DFT results

Calculations on the O-site F dopant in amorphous InGaZnO (In/Ga/Zn = 1/1/2) (O site, first coordination shell in the undefected structure: 2 Ga (1.86, 1.88 Å) + 1 Zn (1.99 Å)) with HSE06 (relaxed in HSE06) (remark: a learned potential made the glass; not checked against measurements; one site in one model) yield an energy of reaction of ½F2 with the oxygen vacancy of charge 0 to give a filled site of charge +1 (Fermi level at the bottom of the conduction band, negative if energetically favourable) of -4.40 eV and an energy of reaction of ½F2 with the oxygen vacancy of charge +2 to give a filled site of charge +1 (Fermi level at the bottom of the conduction band, negative if energetically favourable) of -5.14 eV.